## HfPtGe (P6̄2m, #189)
LDA results
remark: doubtful: it includes the strain energy of another functional's geometry
formation energy per atom: -0.92 eV per atom

## HfTiMoCo (F4̄3m, #216)
HSE results
remark: doubtful: it includes the strain energy of another functional's geometry
formation energy per atom: -0.07 eV per atom

## BaHBr₂ (P2/m, #10)
GGA-PBEsol results
formation energy per atom: -1.80 eV per atom

## Cs3KNa2P3H3 (R3)
PET-MAD-S 1.6+D3(BJ) (machine-learned potential) results
formation energy per atom: -0.43 eV per atom